DFT results

GaRh7 [Fm-3m, cubic] by DFT-r2SCAN => bulk modulus 263 GPa
Na2GeO2(OH)2·5H2O [P21] by r2SCAN+rVV10 => hole density of states mass 11 m_e, effective density of valence states at 300 K 8.7e+20 per cm³, distance to the next valence band 0.00 eV
AlRu3Ge2 [Cmmm, orthorhombic] by DFT-r2SCAN => energy of formation -0.43 eV per atom
La2AuAl7 [P-4m2] by DFT-r2SCAN => electrons per atom (filled shells, La 5d) 2.3, band centre from the Fermi level (filled shells, La 5d) -2.47 eV, electrons per atom (filled shells, La 4f) 0.2, band centre from the Fermi level (filled shells, La 4f) -1.69 eV, electrons per atom (filled shells, Au 5d) 9.5, band centre from the Fermi level (filled shells, Au 5d) -5.61 eV
InBaSb [Cm, monoclinic] by r2SCAN+rVV10 => nearest neighbours (In–Sb) 2.96 Å, nearest neighbours (Ba–In) 3.45 Å, nearest neighbours (Ba–Sb) 3.50 Å
ordered Ta0.2Nb0.8Mo [P4/mmm, tetragonal] by DFT-r2SCAN => colour CIELAB (L*) 78, colour CIELAB (a*) 3, colour CIELAB (b*) -2, colour CIELAB (C*) 4
Y3PtAl3Ge2 [P-62m] by DFT-r2SCAN => calculated band gap 0.00 eV
PtPd3 [P-6m2, hexagonal] by DFT-HSE06 => calculated band gap 0.00 eV
FrK2Ag3Bi2 [R-3m] by r2SCAN+rVV10 => mean electron mass 0.24 electron masses
K2BaHg2Se4 [C2/m] by r2SCAN+rVV10 => nearest neighbours (Hg–Se) 2.59 Å, nearest neighbours (Ba–Se) 3.22 Å, nearest neighbours (K–Se) 3.36 Å
TiGaSb [P4/nmm] by DFT-r2SCAN => reflectance (450 nm) 52 %, reflectance (550 nm) 48 %, reflectance (633 nm) 44 %, reflectance (650 nm) 43 %
InNi2Ti2 [P4_2/mnm, tetragonal] by DFT-r2SCAN => states at the Fermi level 0.63 per eV per atom
C19H20O4 [P1, triclinic] by r2SCAN+rVV10 => electrons per atom (filled shells, C 2p) 2.8, band centre from the valence band top (filled shells, C 2p) -4.54 eV, electrons per atom (filled shells, H 1s) 0.7, band centre from the valence band top (filled shells, H 1s) -4.94 eV, electrons per atom (filled shells, O 2p) 4.5, band centre from the valence band top (filled shells, O 2p) -4.02 eV
Y3GdS6 [P2_1/m, monoclinic] by DFT-r2SCAN => energy above hull 3 meV/atom, cohesive energy 5.80 eV/atom, density 4.37 g/cm³
Ba3GeN [C2/m, monoclinic] by r2SCAN+rVV10 => mean electron mass 0.60 electron masses
Yb3P6O6N8 [P-3, trigonal] by DFT-r2SCAN => energy above hull 20 meV/atom, cohesive energy 5.22 eV/atom, density 5.75 g/cm³, formation energy with spin-orbit coupling -1.652 eV/atom